Calculated properties

[DFT-PBEsol] Mg2SiO4 (Cmc21), titanium on the silicon site (Ti_Si), 1 in 10: substitution energy = -0.88 eV
[r2SCAN+D3(BJ)] Ta2MoAlN2 (P4/nmm): density of states within about 0.4 eV of the Fermi level = 0.289 states/eV per atom
[DFT (LDA)] Hf2VC3 (P-3m1), (10-10) slab, 5.5 Å film: work function = 3.78 eV
[DFT-r2SCAN] Sr4AuN2I (R-3m), neutral Au vacancy, 32-atom cell: net spin moment of the cell = 1 μB, largest spin moment on one atom = 0.043 μB